First-principles data

formula & symmetry & method & result & expt. \\
\hline
LuNaO$_2$ & R$\bar{3}$m & DFT (r2SCAN) & mass per unit volume 7.31 g/cm³; energy above the convex hull of competing phases -141 meV/atom; atomization energy per atom 5.83 eV atom⁻¹ & - \\
Hg$_3$Cs$_2$Te$_4$ & P4$_2$/mcm & r²SCAN+rVV10 & bulk modulus B 20 GPa & - \\
AuBa$_2$O$_2$Cl & R$\bar{3}$m & r²SCAN+rVV10 & total magnetic moment per atom 0.00 μ_B/atom & - \\
HfK$_2$S$_3$ & Cmc2$_1$ & hybrid DFT (HSE06) & calculated smallest direct gap 2.92 eV & - \\
β-Co$_2$P$_2$O$_7$ & - & r²SCAN+U & enthalpy of formation -2.12 eV atom⁻¹ & - \\
Co & P6$_3$/mmc & DFT (r2SCAN) & largest local moment 1.93 Bohr magnetons; magnetisation μ$_{0M}$ 1.96 T; absolute value of the spin polarization at E$_F$ 67 %; energy of the lowest non-ferromagnetic order relative to the ferromagnetic state 67 meV per magnetic atom & Co (hexagonal, P63/mmc): saturation magnetisation 1.759 T; Co (phase not stated): ordered moment 1.71 μB (for Co, net of 3d and 4s parts, neutron diffraction) \\
Ag$_3$PS$_4$ & C2 & r²SCAN+rVV10 & enthalpy of formation -0.24 eV atom⁻¹ & - \\
Rh$_2$YGe$_2$ & I4/mmm & DFT (PBE) & mass per unit volume 8.23 g/cm³; energy above the convex hull of competing phases -25 meV/atom; atomization energy per atom 5.51 eV atom⁻¹; DOS at the Fermi level 0.54 per eV per atom & - \\
TlMn$_2$AsTe & P4/mmm & DFT (r2SCAN) & calculated smallest direct gap 1.15 eV & - \\
MgMn2P2 & P4mm & r²SCAN+rVV10 & V/N 18.5 Å3/atom & - \\
Ca$_2$PH & R$\bar{3}$m & DFT (PBE) & calculated band-gap energy 1.18 eV & - \\
HgBa$_2$As$_2$ & Cmce & DFT (r2SCAN) & electronic part of the relative permittivity at the r²SCAN level 8.16 & - \\
LiCuMnS2 & P2/m & DFT (r2SCAN) & V/N 16.3 Å3/atom & - \\
Mn$_5$Cs$_9$F$_{24}$ & I4/mmm & r²SCAN+U & V/N 19.6 Å3/atom & - \\
NaSrSb & P-62m & hybrid DFT (HSE06) & calculated smallest direct gap 1.56 eV & - \\
OsPrSi$_3$ & I4mm & DFT (PBE) & enthalpy of formation -0.60 eV atom⁻¹ & - \\